Computed values

* alpha-quartz SiO2 (P3221, No. 154), substitutional Be on the Si site: DD-RSH-CAM (remark: this charge state isn't settled) nearest-neighbor Be-O distance (charge state +4) 1.66 angstrom, off-center distance of the Be dopant, charge state +4 2.54 angstrom, nearest-neighbor Be-O distance (charge state +3) 1.45 angstrom, off-center distance of the Be dopant, charge state +3 2.36 angstrom, nearest-neighbor Be-O distance (charge state +2) 1.43 angstrom, off-center distance of the Be dopant, charge state +2 1.81 angstrom
* Cl-covered Mo(110) (0.9 Cl atoms per nm² on the terrace), etch step *MoCl3 + *Cl → MoCl4(g) (the Mo is an adatom, and takes Cl from the terrace), 1.12 nm² cell: rev-vdW-DF2//r2SCAN+rVV10 (remark: not checked against measurements; the initial surface has a lower form; the open-shell product is less sure) ΔE_rxn including desorption of the products 5.91 eV
* CH2CH2OH adsorbed on Pt(111): optB88-vdW//rev-vdW-DF2 (remark: the same calculation in rev-vdW-DF2 missed its lab check) formation energy relative to CH4(g), H2O(g) and H2(g) 1.29 eV
* TiN (100), bare, MoO2Cl2 adsorbed on a full inhibitor layer of HCOOH (bound by HCOOH → CHO2* + ½ H2; 5.6 per nm²), less one molecule per cell,, 1.78 nm² cell: transition-state theory on optB88-vdW//r2SCAN+rVV10 (remark: not checked against measurements; with estimated vibrations) E_a(molecular desorption, 400 °C) in the Arrhenius rate law 1.85 eV, common logarithm of k_des in s⁻¹ for the molecularly adsorbed species leaving intact at 250 °C 1.3, common logarithm of k_des in s⁻¹ for the molecularly adsorbed species leaving intact at 400 °C 5.2, common logarithm of k_des in s⁻¹ for the molecularly adsorbed species leaving intact at 550 °C 7.8
* amorphous InGaZnO4 (cooled at 3 K/ps), O atom (bonded to 1 In and 2 Ga; 3.50 Å from the defect) at an O vacancy holding two H (charge 0; as two H on metals; the missing O was bonded to 2 In and 1 Zn; nearest metals In at 2.0 Å, In at 2.1 Å, Zn at 2.2 Å, Ga at 2.9 Å and Zn at 3.3 Å): HSE06 on r2SCAN geometries (remark: such values missed their lab check; a learned potential made the glass) ¹⁷O quadrupole coupling C_Q (eQV_zz/h) 5.31 MHz
* NEt3 adsorbed on W(110), with half a layer of O in threefold hollows (2×1), coverage 0.88 per nm², intact: r2SCAN+rVV10 shortest H_ads–W_surf bond distance 2.24 angstrom, largest change in C-H bond length on adsorption 0.061 angstrom, largest change in C-N bond length on adsorption -0.040 angstrom
* a free-standing (0001) film of 7 cation layers cut from α (corundum, R-3c) Al2O3, indexed on a 4.8 × 4.8 × 13.0 Å cell, 2×2 cell, bare, doped with 1 Y for Al per 78 Å² cell, dopants in the outermost cation layer: one-shot HSE06 on r2SCAN+rVV10 orbitals and geometries (remark: the same calculation in r2SCAN+rVV10 missed its lab check) ΔE_seg of Y from the middle of the slab (favorable if < 0) -1.966 eV per Y
* gaseous CuMe2⁺, singlet, rearranged, cation of: dimethylcopper: ωB97X-D3(BJ) minimum Cu-C distance 2.281 angstrom
* orthorhombic LuCoC2 (Amm2, No. 38), r2SCAN structure, axes a < b < c: r2SCAN + Boltzmann transport with a constant mean free path (remark: this method missed its lab check; the bands' parts of the mean Hall coefficient nearly cancel, so unequal scattering could change even its sign; so anisotropic that a polycrystal's value can lie far from the mean) apparent carrier concentration from the magnitude of the mean Hall coefficient at 295 K 6.29 ×10²² cm⁻³, Hall mobility per nm of mean free path at 295 K 0.470 cm²/(V s)
* rhombohedral ZrBr (R-3m, No. 166): PBEsol + Boltzmann transport with electron-phonon scattering (remark: the same calculation in r2SCAN missed its lab check; without dispersion, so weakly bound layers or chains may lie too far apart; its Fermi surface is small, so slight doping could change this greatly; it has a gap, or nearly one, in some functional, so may be no metal) electrical resistivity due to phonon scattering at 295 K, current along a 200 μΩ·cm, phonon-limited electrical resistivity along c at 295 K 108000 μΩ·cm, phonon-limited resistivity 3/Tr(σ) at 295 K 299 μΩ·cm, phonon-limited electron mean free path at 295 K, calculated as ρλ divided by the phonon-limited resistivity 3.05 nm
* Pt(acac)2 + Zn(C2H5)2 → Pt(C2H5)(acac) + Zn(C2H5)(acac) (ligand exchange, gas phase), acac: acetylacetonate: ωB97X-D3(BJ) internuclear separation of the reacting Pt–O bond in the first reactant 1.99 angstrom, Mayer bond order in reactant 1 of the Pt–O bond involved in the reaction 1.21, Hirshfeld charge of Pt in the first reactant 0.34 e, Zn–C bond length (reacting bond, second reactant) 1.96 angstrom, Mayer bond order (MBO) of the reactive Zn–C bond in the second reactant 0.97, Hirshfeld charge at the Zn center of the second reactant 0.48 e
* NO on the silicon-terminated (021) surface of C49-phase TiSi2 (lattice parameters a < c < b): detailed balance with unit sticking on rev-vdW-DF2 (remark: this method missed its lab check on binding energies; the surface itself rearranges) lg(k_des/s⁻¹) at T = 200 °C -11.5, lg(k_des/s⁻¹) at T = 300 °C -6.5, lg(k_des/s⁻¹) at T = 400 °C -3.0
* zinc-blende GaAs (F-43m), Zr on Ga's site, charge +1: GGA-PBEsol (remark: from a small supercell, whose images affect the defect strongly) distance between Zr and its 4 nearest As neighbours 2.58 angstrom, harmonic zirconium–arsenic stretch constant for the 4 closest arsenic atoms 8.1 eV/Å²
* gas-phase reaction PMe2(SiMe3) → PMe2 + SiMe3: a collision-limit estimate on CCSD(T)//PBE0-D3(BJ) (remark: not checked against measurements) maximum possible log10 k∞ at 200 °C, k∞ in s⁻¹ -13.8, maximum possible log10 k∞ at 300 °C, k∞ in s⁻¹ -8.1, maximum possible log10 k∞ at 400 °C, k∞ in s⁻¹ -4.1
* gas-phase ion-pair formation e⁻ + GaMe2Cl → GaMe2⁺ + Cl⁻ + e⁻: CCSD(T)//ωB97X-D3(BJ) (remark: not checked against measurements) 0 K thermochemical limit for the reaction 7.16 eV
* removal of one fluorine atom from an isolated MoF3Cl molecule to leave MoF2Cl: r2SCAN-D4//ωB97X-D3(BJ) (remark: not checked against measurements) dissociation energy at 0 K 4.79 eV